DFT results

## tetragonal Sc₂TiZn (P4/mmm)
LDA results
D(E) averaged from about 0.2 eV below to about 0.2 eV above EF: 1.128 states/eV per atom
mean Fermi velocity ⟨vF⟩: 1.961 10⁵ m/s

## B2 VRu (Pm3̄m), (111) biaxial strain, ε = -3%
rSCAN results
D(E) averaged from about 0.2 eV below to about 0.2 eV above EF: 1.496 states/eV per atom
mean Fermi velocity ⟨vF⟩: 3.269 10⁵ m/s
energy difference ΔE with respect to the unstrained lattice: 32.24 meV/atom
average of the two in-plane principal stresses (tension taken as positive): -13.35 GPa

## rhombohedral Sn₄GeSi₃ (R3m)
optB88-vdW results
remark: doubtful
D(E) averaged from about 0.2 eV below to about 0.2 eV above EF: 0.191 states/eV per atom

## orthorhombic Cu₂SiSe₃ (Imm2)
LDA results
D(E) averaged from about 0.2 eV below to about 0.2 eV above EF: 0.102 states/eV per atom

## rhombohedral TaNiSi₄ (R3̄m)
HSE12s results
D(E) averaged from about 0.2 eV below to about 0.2 eV above EF: 0.396 states/eV per atom

## tetragonal In₂NiCu (P4/mmm), lattice fixed to that of Mg₂NiCu
PBEsol results
D(E) averaged from about 0.2 eV below to about 0.2 eV above EF: 0.234 states/eV per atom
mean Fermi velocity ⟨vF⟩: 10.34 10⁵ m/s
direction-averaged Drude plasma frequency: 6.919 eV
Drude ħω_p (ab-plane component): 7.059 eV
c-axis Drude plasma frequency: 6.628 eV
ρ0λ averaged over transport directions: 11.14 10⁻¹⁶ Ω m²

## ScTi2Zn6 (P6/mmm), on the lattice of ScZr2Zn6
TM results
remark: doubtful: the cell isn't fully relaxed
D(E) averaged from about 0.2 eV below to about 0.2 eV above EF: 0.806 states/eV per atom

## rhombohedral Ga₃B₂P₃Sb₂ (R3m), +1% biaxial strain parallel to (0001), zero out-of-plane strain
optB86b-vdW results
D(E) averaged from about 0.2 eV below to about 0.2 eV above EF: 0.109 states/eV per atom

## cubic La₇In (Fm3̄m), +1.5% uniaxial deformation along [110]
HSE06 results
D(E) averaged from about 0.2 eV below to about 0.2 eV above EF: 1.129 states/eV per atom
energy difference ΔE with respect to the unstrained lattice: 0.366 meV/atom
uniaxial stress (tension positive): 0.362 GPa

## HfMo3C4 (Cmmm), on the lattice of HfTa3C4
HISS results
D(E) averaged from about 0.2 eV below to about 0.2 eV above EF: 0.419 states/eV per atom

## cubic CoMn₇ (Fm3̄m)
TM results
D(E) averaged from about 0.2 eV below to about 0.2 eV above EF: 1.315 states/eV per atom
spin polarisation near the Fermi level: 28.44 %
maximum site-projected spin moment: 0.455 μ_B

## trigonal Hf₂Se₃Te (P3m1), -0.75% uniaxial deformation along [11̄00]
r2SCAN+D3(BJ) results
D(E) averaged from about 0.2 eV below to about 0.2 eV above EF: 0.144 states/eV per atom
energy difference ΔE with respect to the unstrained lattice: 0.483 meV/atom
uniaxial stress (tension positive): -0.797 GPa

## SnSiC (P-3m1), on the lattice of GeSiC
HSE12s results
D(E) averaged from about 0.2 eV below to about 0.2 eV above EF: 0.057 states/eV per atom

## RhIn2 (Fm-3m)
WC results
D(E) averaged from about 0.2 eV below to about 0.2 eV above EF: 0.518 states/eV per atom
mean Fermi velocity ⟨vF⟩: 8.436 10⁵ m/s

## cubic CoPtGe (F4̄3m)
optB86b-vdW results
D(E) averaged from about 0.2 eV below to about 0.2 eV above EF: 0.588 states/eV per atom
mean Fermi velocity ⟨vF⟩: 4.945 10⁵ m/s

## MnFe2Ga (Fm-3m)
PBEsol results
remark: not the ground state
D(E) averaged from about 0.2 eV below to about 0.2 eV above EF: 0.420 states/eV per atom
mean Fermi velocity ⟨vF⟩: 1.684 10⁵ m/s
spin polarisation near the Fermi level: 75.41 %
maximum site-projected spin moment: 2.320 μ_B

## rhombohedral Ga₃AlBSb₅ (R3m)
PBEsol results
D(E) averaged from about 0.2 eV below to about 0.2 eV above EF: 0.036 states/eV per atom

## hexagonal Ti₂PtNiAl₂ (P6̄m2)
HSE06 results
D(E) averaged from about 0.2 eV below to about 0.2 eV above EF: 0.535 states/eV per atom

## trigonal TiTa₂V₃C₃ (P3m1)
LDA results
D(E) averaged from about 0.2 eV below to about 0.2 eV above EF: 0.660 states/eV per atom

## trigonal Si₂TiS₃Se₃ (P3m1)
SCAN results
D(E) averaged from about 0.2 eV below to about 0.2 eV above EF: 0.082 states/eV per atom

## orthorhombic SrLiZn₂Ga (Imm2)
HSE06 results
D(E) averaged from about 0.2 eV below to about 0.2 eV above EF: 0.458 states/eV per atom

## tetragonal MgFeO₂ (I4₁/amd)
AM05 results
D(E) averaged from about 0.2 eV below to about 0.2 eV above EF: 0.408 states/eV per atom
spin polarisation near the Fermi level: -82.73 %
maximum site-projected spin moment: 3.540 μ_B

## tetragonal Al₄Pb (I4/m)
LDA (VWN) results
D(E) averaged from about 0.2 eV below to about 0.2 eV above EF: 0.443 states/eV per atom

## In3Ga (Pm-3m)
LDA results
D(E) averaged from about 0.2 eV below to about 0.2 eV above EF: 0.471 states/eV per atom
mean Fermi velocity ⟨vF⟩: 11.41 10⁵ m/s

## tetragonal BaRu₂GeP (I4mm)
MS-PBEl results
D(E) averaged from about 0.2 eV below to about 0.2 eV above EF: 0.441 states/eV per atom

## cubic PdAu₇ (Fm3̄m)
r2SCAN results
D(E) averaged from about 0.2 eV below to about 0.2 eV above EF: 0.292 states/eV per atom

## YPtAs (P-6m2)
WC results
D(E) averaged from about 0.2 eV below to about 0.2 eV above EF: 0.409 states/eV per atom
mean Fermi velocity ⟨vF⟩: 5.200 10⁵ m/s

## hexagonal Lu (P6₃/mmc), (112̄0) biaxial strain, ε = +3%
PBEsol results
D(E) averaged from about 0.2 eV below to about 0.2 eV above EF: 1.768 states/eV per atom
mean Fermi velocity ⟨vF⟩: 2.807 10⁵ m/s
direction-averaged Drude plasma frequency: 4.131 eV
ρ0λ averaged over transport directions: 9.720 10⁻¹⁶ Ω m²
energy difference ΔE with respect to the unstrained lattice: 16.47 meV/atom
average of the two in-plane principal stresses (tension taken as positive): 3.021 GPa

## hexagonal La₂InN (P6₃/mmc)
LAK results
D(E) averaged from about 0.2 eV below to about 0.2 eV above EF: 1.067 states/eV per atom

## RuRhPtAl3 (Amm2), -1.5% biaxial strain in the (001) plane
AM05 results
D(E) averaged from about 0.2 eV below to about 0.2 eV above EF: 0.211 states/eV per atom

## orthorhombic LaCoSi₂ (Cmcm)
PBEsol results
D(E) averaged from about 0.2 eV below to about 0.2 eV above EF: 0.589 states/eV per atom
spin polarisation near the Fermi level: 20.81 %
maximum site-projected spin moment: 0.416 μ_B

## Zr2P2O (C2/m), -2% biaxial strain in the (100) plane
LDA results
remark: doubtful: the result may owe much to the strain of another method's geometry
D(E) averaged from about 0.2 eV below to about 0.2 eV above EF: 0.177 states/eV per atom